DFT results

Calculations on LaZr2Zn9 (space group R-3m) with r2SCAN meta-GGA yield a magnetic moment of 0.19 μ_B/atom.
With r2SCAN meta-GGA, we obtain for Li2Mo3N2S4 (space group Cm) a magnetic moment of 0.00 μ_B/atom.